Within r2SCAN+rVV10, Pb₂InFe₃ (No. 65) is found to have a magnetic moment of 1.3 μ_B/atom.

Al₃Rh₂Fe (No. 123) was studied in LDA, where its near-Fermi-level density of states (DOS, window half-width ≈ 0.2 eV) equals 0.567 states/eV per atom.